Relaxed structures from a DFT study of an O vacancy near the interface of amorphous Al2O3 on monolayer WSe2

They can include metastable forms and reference structures, such as a clean host or a free molecule. Learned potentials proposed many of the starting structures, and made any amorphous part.

A periodic cell (Al64H8O99Se32W16, charge +2), relaxed in r2SCAN+rVV10:
219
Lattice="13.1978 0 0 0 11.4296 0 0 0 19.3007" pbc="T T T"
Se 0.519 0.722 1.649
Se 3.814 0.74 1.602
Se 7.125 0.759 1.631
Se 2.152 3.589 1.606
Se 5.472 3.587 1.618
Se 3.81 6.435 1.57
Se 7.125 6.446 1.602
Se 0.484 6.451 1.615
Se 2.151 9.308 1.589
Se 5.463 9.321 1.581
Se 8.772 9.331 1.617
Se 12.051 9.328 1.621
Se 10.417 0.76 1.666
Se 8.761 3.613 1.667
Se 12.04 3.633 1.697
Se 10.403 6.484 1.678
W 3.812 8.338 3.232
W 0.523 2.65 3.304
W 3.807 2.644 3.276
W 7.111 2.652 3.313
W 10.403 2.662 3.338
W 2.162 5.501 3.258
W 5.457 5.506 3.262
W 8.752 5.517 3.317
W 12.058 5.528 3.331
W 0.507 8.356 3.27
W 7.102 8.359 3.252
W 10.413 8.384 3.306
W 2.181 11.208 3.275
W 5.461 11.22 3.271
W 8.755 11.222 3.308
W 12.074 11.214 3.312
Se 0.548 0.739 4.942
Se 3.818 0.741 4.945
Se 3.806 6.449 4.915
Se 7.084 6.475 4.941
Se 2.184 9.282 4.908
Se 5.434 9.296 4.907
Se 8.733 9.298 4.934
Se 7.094 0.737 4.965
Se 10.416 0.739 4.981
Se 2.174 3.614 4.95
Se 5.443 3.611 4.95
Se 8.745 3.615 4.996
Se 12.076 3.61 4.99
Se 0.535 6.456 4.95
Se 10.403 6.488 4.98
Se 12.079 9.311 4.965
H 1.526 8.221 7.052
H 1.779 11.252 7.111
H 7.493 8.797 7.373
H 9.532 6.287 7.466
O 12.373 0.701 7.684
O 6.985 9.552 7.712
O 9.759 10.278 7.728
O 1.539 10.638 7.818
Al 10.648 0.444 7.916
O 1.435 2.29 7.89
O 9.528 5.452 7.944
O 1.406 7.784 7.913
O 4.27 7.569 8.003
O 6.905 6.016 8.104
O 12.125 6.207 8.116
O 9.116 1.114 8.205
O 7.014 3.348 8.225
O 11.77 3.395 8.346
O 12.221 9.126 8.298
O 4.321 1.97 8.384
Al 13.011 2.261 8.446
Al 5.362 8.999 8.379
Al 8.116 10.926 8.371
O 6.754 0.636 8.531
O 4.345 4.805 8.461
Al 5.337 3.385 8.584
Al 12.95 7.555 8.621
O 4.316 10.387 8.607
Al 13.06 10.705 8.607
Al 8.003 4.83 8.691
Al 11.121 4.938 8.672
Al 5.404 6.358 8.779
Al 2.784 7.395 8.938
Al 5.109 0.491 9.041
Al 2.647 2.075 9.036
Al 10.65 9.525 9.027
Al 8.016 2.134 9.064
Al 2.502 10.344 9.349
O 9.212 3.496 9.365
O 11.387 11.11 9.649
O 5.994 8.043 9.682
O 2.292 5.945 9.796
O 9.916 8.231 9.857
O 2.76 0.552 9.979
O 0.778 10.173 10.038
Al 3.585 4.722 10.123
O 2.925 8.712 10.136
O 8.454 10.497 10.11
O 13.178 1.798 10.226
O 2.525 3.26 10.394
O 0.049 7.469 10.406
O 5.357 3.468 10.461
O 10.759 5.432 10.509
O 7.768 5.032 10.65
O 4.95 5.97 10.554
O 5.138 0.695 10.793
O 7.679 1.751 10.797
Al 9.369 4.269 10.898
Al 11.937 0.79 11.134
Al 0.981 6.052 11.058
Al 8.661 8.935 11.073
Al 10.813 7.246 11.219
O 0.083 4.496 11.252
Al 6.155 4.853 11.433
Al 5.765 7.715 11.361
Al 13.184 9.298 11.368
Al 8.582 0.281 11.491
Al 6.032 2.044 11.521
Al 0.966 2.856 11.468
Al 3.517 0.661 11.624
O 10.218 1.05 11.686
O 11.51 8.861 11.763
O 9.171 7.341 11.894
Al 2.965 8.683 11.925
O 7.014 8.869 11.909
Al 11.74 4.736 12.179
O 12.617 10.905 12.248
O 10.236 3.687 12.322
O 3.556 10.406 12.288
O 2.004 6.34 12.416
O 1.894 1.131 12.473
O 6.429 6.386 12.502
O 4.41 7.866 12.515
O 1.307 8.92 12.507
O 9.168 10.032 12.475
O 12.512 1.906 12.644
O 11.692 6.465 12.631
O 6.606 3.505 12.662
O 7.297 0.203 12.825
O 4.42 2.021 12.771
O 1.83 3.55 13.041
O 4.412 4.893 13.036
Al 8.029 6.941 13.056
Al 10.874 9.981 13.115
Al 10.566 1.98 13.254
Al 0.347 0.574 13.447
Al 7.368 9.791 13.47
Al 2.585 5.271 13.681
Al 4.956 6.557 13.69
Al 5.095 3.427 13.847
O 12.25 4.306 13.823
Al 2.747 2.035 13.875
O 8.659 2.319 13.917
Al 7.891 3.912 14.007
Al 3.95 10.407 13.998
O 10.704 0.074 14.097
O 8.363 5.621 14.164
Al 11.866 7.064 14.282
O 7.816 8.2 14.269
Al 1.225 9.005 14.254
O 5.623 9.993 14.313
Al 7.676 0.954 14.368
Al 0.527 3.594 14.361
O 11.008 8.674 14.409
O 3.372 0.51 14.731
O 2.95 9.134 14.725
O 0.541 10.598 14.659
O 1.016 1.908 14.81
O 3.547 6.359 14.798
O 0.287 7.653 14.895
O 11.06 2.34 14.954
O 3.707 3.169 14.984
O 1.456 4.95 15.036
O 6.436 3.865 15.065
O 7.822 10.703 15.168
O 5.94 6.737 15.281
O 6.2 1.179 15.37
Al 11.3 4.074 15.367
O 11.213 5.964 15.527
Al 7.734 7.011 15.592
Al 10.832 0.708 15.75
Al 6.004 10.795 15.843
O 9.607 4.139 16.113
O 12.867 3.63 16.239
Al 10.612 8.884 16.156
Al 4.479 6.435 16.284
O 9.14 1.275 16.443
O 9.335 7.63 16.417
Al 3.344 0.557 16.524
O 12.412 0.589 16.547
Al 3.254 9.045 16.535
Al 0.341 10.614 16.505
Al 0.51 1.941 16.702
Al 3.679 3.433 16.741
Al 6.602 4.513 16.71
Al 0.951 4.821 16.712
Al 9.775 5.882 16.745
Al 0.345 7.826 16.728
O 4.338 10.507 16.657
O 10.077 10.451 16.677
Al 8.509 11.105 16.777
O 7.791 5.772 16.906
O 12.259 9.037 16.864
O 1.519 9.205 16.884
O 1.669 0.507 17.018
O 4.83 4.796 17.031
Al 6.212 1.606 17.119
Al 9.11 2.853 17.202
O 2.011 3.463 17.245
O 4.427 1.858 17.262
O 3.993 7.714 17.263
O 6.865 11.358 17.443
O 7.265 2.995 17.479
O 0.586 6.308 17.466
O 10.607 5.516 18.233
O 13.003 2.198 18.43
H 12.007 2.349 18.445
O 10.38 2.811 18.388
H 11.469 5.919 18.386
H 10.586 3.759 18.57
H 0.218 2.834 19.031

A periodic cell (Al64H8O99Se32W16, charge +2), relaxed in r2SCAN+rVV10:
219
Lattice="13.1978 0 0 0 11.4296 0 0 0 19.3007" pbc="T T T"
Se 3.991 6.659 1.528
Se 2.329 9.546 1.54
Se 5.646 9.55 1.521
Se 0.709 0.96 1.616
Se 3.991 0.978 1.554
Se 7.313 0.987 1.568
Se 10.606 0.978 1.628
Se 2.332 3.818 1.572
Se 5.651 3.816 1.569
Se 8.942 3.847 1.631
Se 12.23 3.856 1.648
Se 0.675 6.683 1.586
Se 7.314 6.668 1.552
Se 10.595 6.714 1.628
Se 8.96 9.555 1.564
Se 12.239 9.561 1.581
W 2.367 0.009 3.234
W 5.645 0.023 3.209
W 3.989 2.876 3.235
W 2.352 5.724 3.224
W 5.647 5.733 3.215
W 0.697 8.598 3.231
W 3.993 8.575 3.176
W 7.285 8.585 3.194
W 8.936 0.017 3.251
W 12.259 0.014 3.274
W 0.708 2.881 3.272
W 7.29 2.877 3.26
W 10.587 2.884 3.293
W 8.941 5.75 3.273
W 12.239 5.753 3.288
W 10.598 8.611 3.262
Se 5.619 9.531 4.842
Se 0.731 0.966 4.913
Se 4.01 0.967 4.897
Se 7.275 0.961 4.908
Se 10.588 0.954 4.936
Se 2.36 3.838 4.922
Se 5.63 3.84 4.904
Se 8.923 3.837 4.945
Se 0.723 6.694 4.902
Se 4 6.688 4.867
Se 7.27 6.709 4.895
Se 10.588 6.717 4.942
Se 2.379 9.516 4.869
Se 8.903 9.526 4.878
Se 12.261 9.542 4.927
Se 12.253 3.837 4.951
H 1.529 7.585 7.029
H 1.808 11.185 7.104
H 9.573 6.358 7.438
H 7.473 8.681 7.458
O 12.413 0.619 7.667
O 6.977 9.476 7.714
O 9.777 10.238 7.704
O 1.567 10.593 7.827
Al 10.684 0.395 7.923
O 1.458 2.261 7.923
O 9.52 5.499 7.868
O 1.426 7.665 7.993
O 9.136 1.082 8.088
O 6.892 6.068 8.095
O 4.259 7.534 8.109
O 6.992 3.386 8.159
O 12.127 6.098 8.166
O 11.756 3.299 8.293
O 12.228 9.018 8.317
Al 8.111 10.895 8.286
O 6.754 0.625 8.429
O 4.307 1.937 8.396
Al 13.026 2.197 8.442
O 4.343 4.766 8.52
Al 5.368 8.956 8.45
Al 5.333 3.342 8.621
Al 11.054 4.831 8.636
Al 7.998 4.872 8.633
O 4.328 10.356 8.623
Al 13.079 10.608 8.575
Al 12.959 7.442 8.673
Al 5.392 6.304 8.822
Al 8.052 2.161 8.877
Al 5.127 0.467 9.018
Al 10.65 9.453 8.996
Al 2.646 2.025 9.091
Al 2.787 7.356 9.074
O 9.257 3.543 9.204
Al 2.509 10.319 9.365
O 11.371 11.049 9.617
O 6.034 8.023 9.755
O 9.833 8.192 9.803
O 2.745 0.503 10.046
O 2.352 5.9 9.95
O 0.77 10.102 10.026
O 8.38 10.475 10.038
O 13.167 1.74 10.227
Al 3.619 4.639 10.21
O 2.957 8.725 10.214
O 0.117 7.403 10.448
O 2.517 3.198 10.457
O 5.363 3.401 10.486
O 10.703 5.374 10.48
O 7.79 1.829 10.601
O 7.757 4.935 10.633
O 4.987 5.919 10.602
O 5.132 0.69 10.762
Al 9.344 4.149 10.834
Al 8.553 8.905 10.985
Al 11.931 0.72 11.113
Al 1.001 5.972 11.164
Al 10.712 7.168 11.18
Al 8.571 0.307 11.34
O 0.059 4.426 11.281
Al 13.181 9.194 11.339
Al 5.737 7.641 11.415
Al 6.209 1.893 11.497
Al 0.936 2.777 11.509
Al 6.165 4.752 11.468
O 10.205 0.989 11.623
Al 3.538 0.653 11.688
O 11.474 8.773 11.687
O 9.07 7.328 11.828
Al 3.014 8.758 12.003
O 6.946 8.864 11.972
Al 11.699 4.658 12.165
O 12.571 10.805 12.23
O 10.229 3.587 12.252
O 9.108 10.027 12.394
O 7.123 0.452 12.489
O 1.818 1.03 12.533
O 6.429 6.313 12.536
O 1.316 8.888 12.514
O 3.636 10.412 12.452
O 12.45 1.822 12.63
O 1.92 6.211 12.59
O 11.571 6.382 12.616
O 4.375 7.79 12.566
O 6.597 3.386 12.684
O 4.264 1.928 12.845
Al 10.857 9.925 13.033
O 1.758 3.453 13.109
O 4.394 4.793 13.116
Al 8.026 6.881 13.057
Al 10.537 1.901 13.227
Al 0.259 0.496 13.471
Al 7.565 9.692 13.455
Al 4.931 6.449 13.711
O 12.175 4.233 13.84
Al 2.592 5.143 13.803
Al 2.682 1.974 13.916
O 8.658 2.292 13.877
O 10.704 0.009 14.015
Al 5.118 3.22 13.951
Al 7.454 1.031 14.097
Al 7.885 3.883 14.052
O 8.416 5.59 14.17
Al 1.103 8.931 14.247
Al 3.897 10.43 14.201
Al 11.756 6.959 14.263
O 7.895 8.152 14.289
O 10.901 8.581 14.331
Al 0.461 3.541 14.404
O 0.384 10.493 14.699
O 7.876 10.877 14.729
O 2.776 9.146 14.841
O 5.42 9.883 14.844
O 3.225 0.493 14.902
O 0.838 1.82 14.851
O 3.545 6.332 14.917
O 0.16 7.579 14.895
O 6.061 1.575 14.996
O 10.99 2.242 14.969
O 3.614 3.195 15.023
O 6.411 4.048 15.046
O 1.39 4.879 15.112
O 5.987 6.749 15.233
Al 11.215 3.98 15.374
O 11.145 5.874 15.555
Al 7.759 6.886 15.569
Al 10.608 0.584 15.684
O 9.509 4.038 16.11
Al 10.449 8.79 16.064
O 12.786 3.55 16.283
Al 4.603 6.521 16.289
O 8.981 1.163 16.443
O 9.28 7.5 16.429
Al 8.236 11.012 16.429
O 9.788 10.311 16.497
Al 0.094 10.476 16.536
O 12.125 0.405 16.559
Al 0.13 1.763 16.65
Al 2.942 9.036 16.625
Al 5.364 9.857 16.578
Al 3.051 0.612 16.673
Al 6.552 4.443 16.748
Al 0.095 7.698 16.725
Al 6.013 1.484 16.75
Al 3.629 3.503 16.779
Al 0.882 4.743 16.789
Al 9.716 5.767 16.792
O 12.05 8.955 16.834
O 7.747 5.692 16.95
O 4.464 8.156 16.999
O 1.272 9.034 17.027
O 1.356 0.451 17.075
O 4.817 4.883 17.082
O 3.807 10.516 17.111
O 6.57 11.123 17.125
O 4.308 1.844 17.209
Al 8.945 2.731 17.175
O 7.096 2.831 17.376
O 2.051 3.613 17.437
O 0.394 6.221 17.504
O 10.544 5.403 18.278
O 12.701 2.07 18.403
H 11.697 2.258 18.422
O 10.185 2.743 18.394
H 11.445 5.737 18.373
H 10.403 3.694 18.561
H 13.123 2.75 18.948

A periodic cell (Al64H8O99Se32W16, charge +2), relaxed in HSE06+D3(BJ):
219
Lattice="13.1978 0 0 0 11.4296 0 0 0 19.3007" pbc="T T T"
Se 3.8 6.347 1.636
Se 0.501 0.638 1.698
Se 3.806 0.651 1.666
Se 7.112 0.666 1.702
Se 10.397 0.671 1.727
Se 2.143 3.5 1.666
Se 5.462 3.496 1.685
Se 8.743 3.518 1.73
Se 0.472 6.359 1.672
Se 7.111 6.355 1.669
Se 10.388 6.386 1.734
Se 2.139 9.219 1.651
Se 5.451 9.232 1.653
Se 8.755 9.241 1.686
Se 12.036 9.237 1.679
Se 12.025 3.54 1.752
W 0.509 2.561 3.345
W 3.793 2.554 3.325
W 2.148 5.412 3.304
W 5.444 5.415 3.316
W 3.797 8.249 3.286
W 0.492 8.265 3.313
W 7.089 8.268 3.309
W 2.165 11.122 3.317
W 5.447 11.13 3.328
W 7.098 2.56 3.368
W 10.391 2.574 3.384
W 8.739 5.424 3.365
W 12.047 5.435 3.374
W 10.4 8.29 3.351
W 8.741 11.131 3.363
W 12.06 11.125 3.353
Se 2.165 9.197 4.938
Se 5.418 9.205 4.948
Se 7.081 0.647 5.005
Se 0.533 0.651 4.966
Se 3.799 0.652 4.979
Se 10.408 0.652 5.011
Se 2.158 3.526 4.981
Se 5.427 3.52 4.988
Se 8.735 3.524 5.032
Se 12.066 3.52 5.017
Se 0.522 6.367 4.981
Se 3.789 6.359 4.953
Se 7.072 6.381 4.979
Se 10.392 6.396 5.008
Se 8.726 9.203 4.973
Se 12.065 9.22 4.99
H 1.529 8.232 7.053
H 1.758 11.268 7.106
H 7.476 8.868 7.318
H 9.515 6.307 7.495
O 12.357 0.739 7.695
O 6.974 9.589 7.719
O 9.753 10.292 7.738
O 1.526 10.667 7.821
Al 10.637 0.453 7.897
O 1.424 2.313 7.9
O 1.404 7.804 7.915
O 9.521 5.474 7.968
O 4.264 7.59 7.998
O 6.899 6.019 8.127
O 12.105 6.269 8.118
O 9.113 1.128 8.204
O 7.013 3.362 8.227
O 12.222 9.166 8.305
O 4.32 1.999 8.375
O 11.793 3.457 8.356
Al 5.35 9.024 8.369
Al 8.114 10.948 8.382
O 6.754 0.66 8.539
Al 13.003 2.296 8.454
O 4.34 4.827 8.453
Al 5.337 3.412 8.576
Al 12.951 7.598 8.626
O 4.313 10.416 8.596
Al 13.052 10.744 8.618
Al 8 4.838 8.707
Al 11.129 4.987 8.675
Al 5.398 6.382 8.777
Al 2.782 7.425 8.94
Al 5.104 0.519 9.033
Al 2.647 2.104 9.028
Al 10.654 9.558 9.037
Al 8.011 2.147 9.062
Al 2.498 10.377 9.339
O 9.205 3.505 9.368
O 5.973 8.069 9.672
O 11.389 11.136 9.652
O 2.298 5.976 9.796
O 9.934 8.262 9.869
O 2.766 0.582 9.969
O 0.78 10.208 10.038
Al 3.585 4.749 10.109
O 2.926 8.751 10.124
O 8.466 10.516 10.113
O 13.171 1.829 10.227
O 2.525 3.291 10.38
O 5.358 3.493 10.447
O 0.06 7.498 10.404
O 10.763 5.456 10.511
O 4.949 5.986 10.542
O 7.777 5.043 10.657
O 5.134 0.726 10.78
O 7.678 1.766 10.793
Al 9.38 4.287 10.891
Al 11.94 0.814 11.134
Al 0.986 6.078 11.056
Al 8.684 8.959 11.078
O 0.087 4.523 11.244
Al 10.822 7.274 11.224
Al 5.769 7.738 11.346
Al 6.153 4.874 11.416
Al 13.193 9.325 11.362
Al 8.59 0.304 11.482
Al 6.029 2.074 11.495
Al 0.969 2.886 11.454
Al 3.519 0.696 11.611
O 10.222 1.072 11.681
O 11.525 8.884 11.767
O 9.182 7.365 11.892
Al 2.98 8.735 11.909
O 7.033 8.875 11.895
Al 11.745 4.759 12.168
O 12.623 10.93 12.239
O 10.247 3.707 12.309
O 3.567 10.444 12.275
O 2.002 6.349 12.412
O 1.896 1.159 12.455
O 6.423 6.408 12.478
O 4.412 7.895 12.49
O 1.323 8.948 12.49
O 9.179 10.055 12.473
O 12.513 1.924 12.636
O 6.598 3.523 12.64
O 11.7 6.485 12.624
O 4.418 2.047 12.749
O 7.303 0.212 12.8
O 1.832 3.569 13.022
O 4.413 4.914 13.01
Al 8.017 6.972 13.03
Al 10.886 10.011 13.107
Al 10.579 2.004 13.239
Al 0.354 0.603 13.428
Al 7.378 9.814 13.452
Al 2.59 5.286 13.664
Al 4.951 6.574 13.659
Al 2.746 2.062 13.849
Al 5.089 3.45 13.817
O 12.257 4.323 13.807
O 8.653 2.346 13.903
Al 7.878 3.933 13.974
Al 3.961 10.443 13.981
O 10.719 0.102 14.084
O 8.351 5.641 14.13
Al 1.235 9.037 14.234
Al 7.668 0.98 14.326
Al 0.533 3.614 14.342
Al 11.871 7.096 14.266
O 7.812 8.223 14.25
O 5.633 10.03 14.29
O 11.018 8.702 14.394
O 0.553 10.628 14.633
O 3.378 0.543 14.704
O 2.96 9.168 14.695
O 1.021 1.932 14.789
O 3.553 6.376 14.771
O 11.06 2.369 14.935
O 0.292 7.689 14.867
O 3.706 3.196 14.954
O 6.431 3.884 15.033
O 1.46 4.967 15.014
O 7.827 10.745 15.142
O 5.945 6.748 15.244
O 6.202 1.211 15.33
Al 11.31 4.1 15.346
O 11.228 5.988 15.504
Al 7.743 7.018 15.554
Al 10.84 0.739 15.73
Al 6.011 10.837 15.812
O 9.632 4.171 16.106
Al 10.615 8.909 16.134
O 12.878 3.649 16.221
Al 4.491 6.462 16.249
O 9.342 7.647 16.378
Al 3.35 0.592 16.491
O 12.421 0.613 16.52
O 9.173 1.308 16.452
Al 3.263 9.077 16.499
Al 0.35 10.643 16.469
O 4.342 10.543 16.62
Al 0.512 1.963 16.678
Al 3.684 3.465 16.707
Al 6.606 4.542 16.668
Al 0.958 4.846 16.688
Al 9.79 5.912 16.721
Al 0.35 7.857 16.695
O 10.069 10.469 16.654
Al 8.516 11.149 16.745
O 12.266 9.067 16.838
O 1.527 9.234 16.845
O 7.795 5.794 16.872
O 1.677 0.538 16.988
O 4.837 4.824 16.998
Al 6.219 1.646 17.071
O 4.435 1.89 17.225
Al 9.123 2.891 17.193
O 2.025 3.502 17.225
O 4.008 7.748 17.215
O 7.271 3.028 17.441
O 0.597 6.339 17.426
O 6.871 11.404 17.405
O 10.594 5.59 18.227
O 13.015 2.212 18.42
O 10.361 2.87 18.407
H 11.465 5.968 18.36
H 12.033 2.386 18.456
H 10.562 3.813 18.584
H 0.258 2.789 19.053

A periodic cell (Al64H8O99Se32W16, charge +1, net moment 1 μB), relaxed in HSE06+D3(BJ):
219
Lattice="13.1978 0 0 0 11.4296 0 0 0 19.3007" pbc="T T T"
Se 3.836 0.7 1.65
Se 3.833 6.391 1.629
Se 2.173 9.264 1.639
Se 5.486 9.274 1.636
Se 0.537 0.689 1.681
Se 7.143 0.711 1.672
Se 10.433 0.719 1.697
Se 5.491 3.546 1.668
Se 2.176 3.55 1.657
Se 8.776 3.566 1.708
Se 12.058 3.59 1.736
Se 0.508 6.405 1.665
Se 7.144 6.4 1.656
Se 10.426 6.431 1.719
Se 8.79 9.281 1.662
Se 12.072 9.282 1.665
W 0.541 2.608 3.333
W 3.828 2.601 3.312
W 7.131 2.605 3.342
W 2.183 5.458 3.299
W 5.48 5.46 3.305
W 8.773 5.469 3.349
W 0.528 8.314 3.303
W 3.834 8.297 3.274
W 7.127 8.315 3.295
W 10.431 8.338 3.335
W 2.198 11.168 3.303
W 5.482 11.176 3.305
W 8.777 11.176 3.332
W 12.091 11.176 3.332
W 10.421 2.618 3.362
W 12.08 5.481 3.363
Se 3.828 6.408 4.945
Se 2.202 9.245 4.929
Se 5.461 9.256 4.934
Se 0.563 0.697 4.953
Se 3.837 0.696 4.963
Se 7.119 0.691 4.978
Se 10.433 0.697 4.985
Se 2.192 3.568 4.973
Se 5.467 3.562 4.973
Se 8.766 3.565 5.012
Se 12.093 3.563 5.004
Se 0.552 6.415 4.972
Se 7.109 6.428 4.968
Se 10.424 6.444 4.996
Se 8.757 9.259 4.959
Se 12.095 9.274 4.975
H 1.442 8.201 7.108
H 1.744 11.201 7.113
H 9.555 6.271 7.441
O 12.371 0.669 7.677
H 7.481 8.587 7.712
O 9.735 10.327 7.744
O 6.991 9.416 7.815
O 1.51 10.585 7.814
O 1.429 2.264 7.903
O 1.342 7.726 7.943
Al 10.652 0.461 7.99
O 9.473 5.478 7.969
O 4.241 7.532 8.059
O 9.134 1.184 8.238
O 6.879 6.137 8.153
O 7.101 3.416 8.318
O 12.044 6.097 8.334
O 12.174 9.063 8.326
O 6.664 0.515 8.361
O 4.314 1.955 8.385
Al 13 2.244 8.44
O 11.707 3.326 8.361
Al 8.073 10.942 8.374
O 4.403 4.74 8.498
Al 5.332 8.96 8.451
O 4.253 10.337 8.589
Al 13.031 10.651 8.595
Al 5.404 3.315 8.683
Al 12.89 7.479 8.688
Al 10.958 4.818 8.83
Al 7.96 4.981 8.819
Al 5.367 6.329 8.872
Al 5.081 0.441 8.98
Al 2.744 7.395 8.969
Al 10.607 9.525 9.034
Al 2.643 2.052 9.053
Al 8.273 2.365 9.125
Al 2.478 10.332 9.357
O 9.332 3.733 9.553
O 11.391 11.098 9.631
O 2.275 5.918 9.768
O 5.897 8.019 9.792
O 9.852 8.26 9.88
O 2.745 0.527 10.004
O 0.755 10.16 10.029
Al 3.553 4.689 10.108
O 8.459 10.513 10.099
O 13.186 1.792 10.212
O 2.898 8.709 10.171
O 2.487 3.249 10.386
O 5.363 3.348 10.503
O 0.106 7.487 10.452
O 4.89 5.891 10.615
O 5.135 0.614 10.728
O 7.773 1.749 10.678
O 7.616 5.047 10.668
O 10.677 5.549 10.657
Al 11.996 0.769 11.122
Al 1.011 6.039 11.069
Al 8.621 8.994 11.103
O 0.079 4.516 11.244
Al 9.263 4.482 11.223
Al 10.764 7.308 11.267
Al 8.62 0.309 11.432
Al 0.012 9.266 11.367
Al 6.143 1.847 11.493
Al 0.916 2.863 11.462
Al 6.018 4.747 11.541
Al 5.79 7.717 11.47
Al 3.553 0.616 11.645
O 10.292 0.97 11.664
O 11.499 8.918 11.734
O 9.145 7.489 11.963
Al 3.01 8.681 11.955
O 6.975 8.949 11.951
O 10.466 3.535 12.171
Al 11.751 4.787 12.167
O 12.667 10.897 12.24
O 2.077 6.235 12.401
O 3.64 10.362 12.358
O 1.932 1.008 12.54
O 1.341 8.899 12.526
O 9.13 10.127 12.498
O 7.125 0.335 12.565
O 12.631 1.921 12.632
O 6.624 3.273 12.632
O 6.449 6.386 12.583
O 11.713 6.538 12.644
O 4.413 7.825 12.584
O 4.365 1.895 12.774
O 1.834 3.485 13.012
O 4.557 4.767 13
O 8.741 5.145 13.127
Al 8.107 6.784 13.088
Al 10.896 10.072 13.076
Al 10.637 1.988 13.195
Al 0.379 0.557 13.449
Al 7.432 9.767 13.496
Al 2.651 5.132 13.64
Al 4.998 6.475 13.717
O 8.761 2.218 13.766
Al 7.958 3.775 13.828
O 12.275 4.397 13.823
Al 2.781 1.977 13.863
Al 5.229 3.213 13.888
O 10.877 0.153 14.06
Al 7.544 1.016 14.099
Al 4.002 10.398 14.074
Al 0.512 3.57 14.319
Al 11.848 7.162 14.263
O 7.879 8.091 14.28
Al 1.237 9.03 14.264
O 11 8.767 14.384
O 5.666 10.003 14.516
O 0.558 10.609 14.682
O 3.41 0.47 14.823
O 1.035 1.916 14.835
O 6.588 4.263 14.849
O 3.585 6.221 14.761
O 2.947 9.133 14.8
O 7.976 10.893 14.85
O 11.07 2.43 14.912
O 3.728 3.179 14.928
O 0.261 7.709 14.904
O 6.205 1.754 14.961
O 1.476 4.91 14.989
Al 11.28 4.165 15.314
O 5.864 6.935 15.372
O 11.127 6.085 15.475
Al 10.844 0.807 15.708
Al 7.529 7.556 15.935
O 9.526 4.277 15.97
Al 10.598 9.018 16.121
O 12.843 3.678 16.226
Al 4.412 6.425 16.274
Al 5.887 10.155 16.268
O 9.167 1.395 16.414
O 12.406 0.649 16.539
Al 6.648 4.676 16.538
O 9.305 7.848 16.498
Al 0.307 10.662 16.508
Al 8.481 11.242 16.489
Al 3.328 0.522 16.587
Al 3.112 8.989 16.612
O 10.05 10.587 16.57
Al 6.189 1.736 16.725
Al 0.505 1.98 16.687
Al 3.676 3.445 16.672
Al 0.948 4.845 16.653
Al 9.691 6.043 16.656
Al 0.256 7.861 16.727
O 7.783 5.987 16.808
O 4.865 4.793 16.943
O 12.206 9.105 16.868
O 1.422 9.227 16.946
O 4.208 10.398 16.878
O 6.792 0.063 17.096
O 1.646 0.533 17.056
O 4.442 1.858 17.149
Al 9.079 2.981 17.091
O 2.026 3.512 17.225
O 7.229 3.11 17.265
O 3.806 7.616 17.292
O 0.524 6.323 17.405
O 10.483 5.674 18.165
O 10.312 3.004 18.311
H 11.38 5.996 18.272
O 12.978 2.263 18.422
H 12.004 2.471 18.415
H 10.49 3.952 18.493
H 0.211 2.867 19.036
